Task: estimate the r²SCAN+rVV10 result for Pm-3m NdHg(110) on Pnma BaCu2Se2(001).
Answer: shortest nearest-neighbour distance across the interface 2.56 Å and interface dipole potential -1.20 eV

Task: estimate the r²SCAN+rVV10 result for CrB-type NiB(010) on top of orthorhombic Ba2ZnAs2(010).
Answer: shortest nearest-neighbour distance across the interface 2.57 Å and interface dipole potential 2.71 eV

Task: estimate the r²SCAN+rVV10 result for a Mo(110)/MoO2(−101) stack.
Answer: ideal work of separation (W_sep) 3.29 J m⁻², work of adhesion Wad (at most 2γ_metal) 3.29 J m⁻², equilibrium wetting angle θeq 91 ° and equilibrium interfacial distance d0 1.42 Å

Task: estimate the HSE06 + spin-orbit coupling result for In0.625Ga0.375As0.1875P0.8125/In0.875Al0.125As0.0625P0.9375 on InP(001).
Answer: band offset CBM(In0.875Al0.125As0.0625P0.9375) − CBM(In0.625Ga0.375As0.1875P0.8125) 0.120 eV, band offset VBM(In0.625Ga0.375As0.1875P0.8125) − VBM(In0.875Al0.125As0.0625P0.9375) 0.202 eV, theoretical band gap Eg of In0.625Ga0.375As0.1875P0.8125 1.192 eV and theoretical band gap Eg of In0.875Al0.125As0.0625P0.9375 1.514 eV

Q: What does r²SCAN with HSE06 band edges give for a-Al2O3 covered by Pd (remark: a learned potential made the glass; doubtful)?
A: The p-type SBH is 3.336 eV.

Task: estimate the r²SCAN+rVV10 result for trigonal La2O3(0001) on top of fcc Pt(100) (remark: this method missed its lab check).
Answer: static εzz of the film (z along the normal) 25.3

Q: What does HSE06 + spin-orbit coupling give for Al0.8125Ga0.1875As/GaAs on GaAs(001)?
A: The band offset CBM(GaAs) − CBM(Al0.8125Ga0.1875As) is -0.188 eV, the band offset VBM(Al0.8125Ga0.1875As) − VBM(GaAs) is -0.475 eV, the theoretical band gap Eg of Al0.8125Ga0.1875As is 1.967 eV and the theoretical band gap Eg of GaAs is 1.304 eV.

Task: estimate the r²SCAN+rVV10 result for P63/mmc Ru2B3(10-10) on P42/mnm MgF2(110).
Answer: shortest nearest-neighbour distance across the interface 1.58 Å and interface dipole potential 0.79 eV

Q: What does HSE06 + spin-orbit coupling give for the Al0.75Ga0.25Sb/InAs interface, (001) orientation, at the in-plane lattice constant of InAs?
A: The band offset CBM(InAs) − CBM(Al0.75Ga0.25Sb) is -1.349 eV, the band offset VBM(Al0.75Ga0.25Sb) − VBM(InAs) is 0.336 eV, the theoretical band gap Eg of Al0.75Ga0.25Sb is 1.313 eV and the theoretical band gap Eg of InAs is 0.300 eV.

Q: What does r²SCAN+rVV10 with HSE06 band edges give for tetragonal WSi2(001)/tetragonal Ca2ZnN2(001) (remark: this method failed a lab check: a barrier's change between two metals on one substrate)?
A: The n-type SBH is 0.92 eV and the p-type SBH is 0.68 eV.

Q: What does HSE06 + spin-orbit coupling give for InAs/In0.375Al0.625As0.125Sb0.875 on GaSb(001)?
A: The band offset CBM(In0.375Al0.625As0.125Sb0.875) − CBM(InAs) is 1.358 eV, the band offset VBM(InAs) − VBM(In0.375Al0.625As0.125Sb0.875) is -0.391 eV, the theoretical band gap Eg of InAs is 0.263 eV and the theoretical band gap Eg of In0.375Al0.625As0.125Sb0.875 is 1.230 eV.

Q: What does r2SCAN give for a-ZrO2 covered by crystalline NbRu (remark: a learned potential made the glass)?
A: The vacuum work function of the separated metal slab is 4.074 eV and the ideal work of separation with unrelaxed surfaces is 3.542 J m⁻².

Task: estimate the r²SCAN+rVV10 result for P63/mmc AuSn(10-10) on P21/c La2SiO5(010).
Answer: shortest nearest-neighbour distance across the interface 2.14 Å and interface dipole potential 1.25 eV

Q: What does r2SCAN give for PdSb2 on AlSb(110)?
A: The interfacial energy σ is 0.71 J m⁻².

Task: estimate the r²SCAN+rVV10 with HSE06 band edges result for a Re(0001)/Sr-terminated SrHfO3(101) stack.
Answer: n-type SBH 2.51 eV

Task: estimate the r²SCAN with HSE06 band edges result for InP3 in contact with GaN(10-10) (remark: this method failed its lab check).
Answer: n-type SBH 0.48 eV and p-type SBH 2.67 eV

Q: What does r²SCAN+rVV10 give for TiSi2(111) (Fddd) on top of cubic TaN(100)?
A: The separation work is 1.82 J m⁻², the shortest nearest-neighbour distance across the interface is 2.03 Å and the Φ(TiSi2) − Φ(TaN) is 1.50 eV.

Task: estimate the r²SCAN+rVV10 result for Fm-3m TaN(100) on Pbam Ca2SnO4(111) (remark: this method failed a lab check: work of separation).
Answer: separation work 2.40 J m⁻²

Q: What does r²SCAN+rVV10 give for L12 CuAu3(110) on top of tetragonal CuGaSe2(110) (remark: this method failed a lab check: work of separation)?
A: The separation work is 1.34 J m⁻².

Q: What does r2SCAN give for a-ZrO2 covered by largely disordered Y3Ni, with 2 interfacial O atoms per nm² (remark: a learned potential made the glass)?
A: The vacuum work function of the separated metal slab is 3.068 eV and the ideal work of separation with unrelaxed surfaces is 4.652 J m⁻².

Q: What does dielectric-dependent PBE0 give for the a-Al0.8Y0.2O1.29N0.14/AlGaAs2 interface (remark: a learned potential made the glass; this method failed its lab check)?
A: The theoretical electronic band gap of the insulating layer is 6.094 eV.

Task: estimate the r²SCAN with HSE06 band edges result for Ni3Si on Si(001), with segregated Ba (remark: this method failed its lab check).
Answer: n-type SBH 0.40 eV and p-type SBH 0.72 eV

Task: estimate the r²SCAN+rVV10 with HSE06 band edges result for tetragonal Ni3P(110)/antiperovskite K3AuO(110) (remark: this method failed a lab check: a barrier's change between two metals on one substrate).
Answer: n-type SBH 0.88 eV and p-type SBH 0.53 eV

Q: What does r²SCAN+rVV10 give for Bi(0001) on Ta2Si(101) (CuAl2 structure)?
A: The ideal work of separation (W_sep) is 1.26 J m⁻², the work of adhesion Wad (at most 2γ_metal) is 0.62 J m⁻², the equilibrium wetting angle θeq is 0 ° and the equilibrium interfacial distance d0 is 2.44 Å.